Calculated properties

compound  space group  theory  theoretical Eg,dir − Eg (G0W0+SOC) [eV]
ZnInAsTe  Pmn21  G0W0@r2SCAN (with r2SCAN's spin-orbit coupling added)  0.00
HfTi2O6  C2/m  G0W0@r2SCAN (with r2SCAN's spin-orbit coupling added)  0.15